crystal; space group; system; functional; electronic DOS in a window of about ±0.4 eV centered on the Fermi energy [states/eV per atom]; spin polarization around the Fermi energy [%]; maximum local spin moment [μ_B]
trigonal FeCo3; P-3m1; ordering with P-3m1 symmetry, 25% of pairs unlike; DFT-LDA; 1.081; -61.64; 2.536